Calculated properties

compound & symmetry & system & theory & formation energy [eV per atom] & observed \\
\hline
PbMnO(BO$_{3}$) & Pnma & - & r2SCAN+U+rVV10 & -2.11 & - \\
Ag$_{2}$TiSnO$_{6}$ & P2/m & - & r2SCAN+rVV10 & -1.64 & - \\
NaTcO(AsO$_{4}$) & C2/c & - & HSE & -1.57 & - \\
Mn2Co4AlSi & R-3m & - & r²SCAN & -0.44 & - \\
AgCuPdO2 & P-1 & - & r²SCAN & -0.48 & - \\
ZrMnP$_{2}$S & Pbcm & - & r2SCAN+rVV10 & -0.91 & - \\
Zn$_{3}$MoO$_{6}$ & Pnma & - & r²SCAN & -1.80 & - \\
Na$_{3}$Os$_{2}$Sb$_{5}$ & P-1 & - & r²SCAN & -0.14 & - \\
HfMnNiZn$_{2}$Ge$_{4}$ & P-4m2 & - & r²SCAN & -0.16 & - \\
Fe$_{4}$GeP$_{3}$ & Pm & - & r²SCAN & -0.30 & - \\
YHf3N3 & P2/m & - & r²SCAN & -1.68 & - \\
Co$_{4}$CuC$_{4}$ & R3m & - & r²SCAN & 0.08 & - \\
AgNbS$_{2}$ & P2$_{1}$/m & NM calculation & r2SCAN+rVV10 & -0.88 & - \\
PdAs$_{2}$ & Pnnm & NM calculation & r2SCAN+rVV10 & -0.33 & - \\
PtAu$_{2}$ZrO$_{5}$ & Pmn2$_{1}$ & - & r²SCAN & -1.40 & - \\
PdCu2Sb2 & C2/m & - & r2SCAN+rVV10 & -0.18 & - \\
alpha-PbO2-type MgF$_{2}$ & - & NM calculation & r2SCAN+rVV10 & -3.87 & MgF2 (sellaite, P42/mnm): formation enthalpy = -1124.2 kJ/mol (298.15 K) \\
Fe$_{4}$Ru$_{3}$Pd & P-6m2 & - & r²SCAN & 0.14 & - \\
Fe$_{6}$TeO$_{12}$ & R-3 & - & r²SCAN & -1.48 & - \\
BeCN$_{2}$ & I-42d & - & r2SCAN+rVV10 & -0.57 & - \\
RbKAgO(NO$_{3}$) & Pca2$_{1}$ & - & r²SCAN & -0.93 & - \\
Co$_{2}$RhSi & P4$_{2}$/mnm & - & r²SCAN & -0.23 & - \\
In$_{3}$B$_{4}$ & Pmmm & - & r²SCAN & 0.36 & - \\
Co$_{2}$O$_{3}$ & C2/m & - & r²SCAN & -1.23 & - \\
ZnAl$_{2}$Se$_{4}$ & P-42m & - & r²SCAN & -0.72 & - \\
WMoN4 & P-6m2 & - & r²SCAN & -0.39 & - \\
Sr$_{4}$SnO$_{5}$ & P2$_{1}$/c & - & r²SCAN & -2.67 & - \\
AlHfVO$_{6}$ & P2$_{1}$/c & - & r²SCAN & -3.14 & - \\
Zn$_{2}$RhO$_{4}$ & Imma & - & r²SCAN & -1.29 & - \\
Mn$_{3}$FeIrPd$_{3}$ & P4mm & - & r²SCAN & -0.24 & - \\
Cs3FeI2Br3F & Pc & - & r2SCAN+U & -1.64 & - \\
Ga & P6/mmm & - & r²SCAN & 0.16 & - \\